Simulation summary

Calculations on amorphous 68.3TiO<sub>2</sub>–22Nb<sub>2</sub>O<sub>5</sub>–9.8GeO<sub>2</sub> (mol%) with r²SCAN (remark: a learned potential made the glass) yield a static relative permittivity ε<sub>r</sub> of 26.7.
With r2SCAN with HSE06's shift, we obtain for amorphous 93Ga<sub>2</sub>O<sub>3</sub>–7In<sub>2</sub>O<sub>3</sub> (mol%) (remark: a learned potential made the glass) a refractive index n at λ = 633 nm of 1.909.
Calculations on amorphous Ge<sub>30</sub>Sb<sub>19</sub>Sn<sub>12</sub>Te<sub>39</sub> with r2SCAN with HSE06's shift (remark: a learned potential made the glass; this method failed a lab check: Tauc gap, between like materials) yield a calculated Tauc gap of 0.304 eV.
With r²SCAN, we obtain for amorphous Si25Ga12Te42Se21 (remark: a learned potential made the glass) a static relative permittivity ε<sub>r</sub> of 10.3.
With r2SCAN with HSE06's shift, we obtain for amorphous As<sub>20</sub>Ge<sub>17</sub>Te<sub>63</sub> (remark: a learned potential made the glass; this method failed a lab check: Tauc gap, between like materials) a calculated Tauc gap of 0.736 eV.
With r2SCAN with HSE06's shift, we obtain for amorphous Al<sub>0.54</sub>Hf<sub>0.37</sub>La<sub>0.09</sub>O<sub>1.332</sub>N<sub>0.235</sub> (remark: a learned potential made the glass) a calculated Tauc gap of 4.48 eV and a refractive index n at λ = 633 nm of 1.990.
With r2SCAN with HSE06's shift, we obtain for amorphous 60HfO<sub>2</sub>–28.9ZrO<sub>2</sub>–8.3Al<sub>2</sub>O<sub>3</sub>–2.8La<sub>2</sub>O<sub>3</sub> (mol%) (remark: a learned potential made the glass) a calculated Tauc gap of 5.38 eV and a refractive index n at λ = 633 nm of 2.071.
Calculations on amorphous Ge<sub>44</sub>Se<sub>33</sub>S<sub>23</sub> with r²SCAN (remark: a learned potential made the glass) yield a static relative permittivity ε<sub>r</sub> of 14.3.
Calculations on amorphous Ge<sub>25</sub>Ga<sub>12</sub>Te<sub>42</sub>Se<sub>21</sub> with r2SCAN with HSE06's shift (remark: a learned potential made the glass; this method failed a lab check: Tauc gap, between like materials) yield a calculated Tauc gap of 0.700 eV.
With r2SCAN with HSE06's shift, we obtain for amorphous As6Se94 (remark: a learned potential made the glass) a refractive index n at λ = 1550 nm of 2.702.
Calculations on amorphous Ge<sub>18</sub>Se<sub>82</sub> with r²SCAN (remark: a learned potential made the glass) yield a static relative permittivity ε<sub>r</sub> of 7.65.
Calculations on amorphous 51Al<sub>2</sub>O<sub>3</sub>–49Ta<sub>2</sub>O<sub>5</sub> (mol%) with r2SCAN+rVV10 (remark: a learned potential made the glass) yield a material density of 5.837 g/cm³, an E of 108 GPa, an average cation coordination number of 5.09, an average bond length d<sub>avg</sub> of 1.893 angstrom and a ΔE<sub>form</sub> of -3.09 eV/atom.
Calculations on amorphous Si83Al17 oxynitride with 54% N with r2SCAN+rVV10 (remark: a learned potential made the glass) yield a material density of 2.877 g/cm³, an E of 182 GPa, an average cation coordination number of 4.03, an average bond length d<sub>avg</sub> of 1.723 angstrom and a ΔE<sub>form</sub> of -1.89 eV/atom.
With r2SCAN+rVV10, we obtain for amorphous Hf83Sr17 oxide (remark: a learned potential made the glass) a material density of 8.558 g/cm³, an E of 125 GPa, an average cation coordination number of 6.44, an average bond length d<sub>avg</sub> of 2.195 angstrom and a ΔE<sub>form</sub> of -3.70 eV/atom.
Calculations on amorphous 79GeO<sub>2</sub>–11ZnO–10BaO (mol%) with r2SCAN with HSE06's shift (remark: a learned potential made the glass) yield a calculated Tauc gap of 4.34 eV and a refractive index n at λ = 633 nm of 1.714.
Calculations on amorphous Co60B28Si12 with r²SCAN (remark: a learned potential made the glass) yield a material density of 7.485 g/cm³, a mean coordination number ⟨r⟩ of 11.6, an average bond length d<sub>avg</sub> of 2.342 angstrom and a ΔE<sub>form</sub> of -0.0921 eV/atom.